DFT results

When Ge$_{6}$Se$_{5}$Te (space group C2/m, No. 12) (at a pressure of 4 GPa) is calculated with HSE, the calculated band gap is 0.00 eV. When KNbS$_{3}$ (space group Pm$\bar{3}$m, No. 221) is calculated with HSE12, the calculated band gap is 0.00 eV. When UCo$_{2}$Si$_{2}$ (space group Fmmm, No. 69) (+3% (001) biaxial strain) is calculated with mBEEF, the calculated band gap is 0.00 eV. When Hg$_{4}$LaZn (space group Pmma, No. 51) is calculated with DFT-LDA, the calculated band gap is 0.00 eV. We ran PBEsol+D3 on Li$_{2}$BeSiTe$_{4}$ (space group P1, No. 1) (+3% (001) biaxial strain) and found that its calculated band gap is 0.56 eV. We ran r2SCANh on Ag$_{2}$SnSiTe$_{4}$ (space group P1, No. 1) (uniaxially strained by +1.5% along [010]) and found that its calculated band gap is 0.55 eV. When MoPt (space group Pmma, No. 51) (+1.5% (001) biaxial strain) is calculated with GGA-PBEsol, the calculated band gap is 0.00 eV. When Hg2Sn2AsSb3 (space group Amm2) is calculated with r²SCAN, the calculated band gap is 0.00 eV. When SnGeSSe (space group P21/m) (-2% biaxial strain in the (001) plane) is calculated with rev-vdW-DF2, the calculated band gap is 0.36 eV. We ran DFT-LDA on Ir6LiAl5 (space group Cmmm) (+0.5% uniaxial strain along [001]) and found that its calculated band gap is 0.00 eV. We ran HSE12s on IrCuO$_{4}$ (space group Cmmm, No. 65) and found that its calculated band gap is 0.00 eV. We ran r²SCAN on BaSnO$_{3}$ (space group R$\bar{3}$, No. 148) and found that its calculated band gap is 3.46 eV. Experiment gives BaSnO3 (perovskite, Pm-3m) a band gap of 3.1 eV. When Ge4Si7C (space group P3m1) is calculated with MGGAC, the calculated band gap is 0.00 eV. When CBr$_{4}$ (space group I$\bar{4}$2m, No. 121) is calculated with LDA+SOC, the calculated band gap is 2.75 eV. When CoNiSi$_{2}$ (space group Pmc2$_{1}$, No. 26) (+0.5% (001) biaxial strain) is calculated with r²SCAN, the calculated band gap is 0.00 eV. We ran HSE on α-MoB (uniaxially strained by +2% along [001]) and found that its calculated band gap is 0.00 eV. When unstrained MoB (α, I41/amd) is measured, the band gap is 0 eV (metallic, no gap). When GeSe$_{2}$ (space group P2$_{1}$/c, No. 14) is calculated with GW (G0W0 from r2SCAN), the calculated band gap is 2.99 eV. As measured, GeSe2 (amorphous) has an optical gap of 2.2 eV (optical absorption). We ran LAK on TiNiCo$_{2}$ (space group P4/mmm, No. 123) (same cell size and shape as TiRhCo$_{2}$) (remark: doubtful) and found that its calculated band gap is 0.00 eV. When In$_{2}$Ga$_{2}$P$_{3}$As (space group Pm, No. 6) is calculated with r²SCAN, the calculated band gap is 0.65 eV. We ran HSE on Fe6InSi (space group R-3m) (spins ferromagnetic) and found that its calculated band gap is 0.00 eV. When Ti$_{5}$SnGa$_{2}$O$_{2}$ (space group Amm2, No. 38) is calculated with HSE12s, the calculated band gap is 0.00 eV. When Cd3ZnS3Te (space group P3m1) (+2% uniaxial strain along [11-20], other dimensions held) is calculated with HSE, the calculated band gap is 0.59 eV. When θ-Al$_{2}$O$_{3}$ (+3.6% uniaxial deformation along [100], cell otherwise fixed) is calculated with r²SCAN, the calculated band gap is 5.25 eV. Measurements on unstrained Al2O3 (θ, C2/m) find a band gap of 7.4 eV. When SnSb (space group R3m, No. 160) is calculated with HSE, the calculated band gap is 0.00 eV. Experiment gives SnSb (phase not stated) a band gap of 0 eV (a metal, no gap).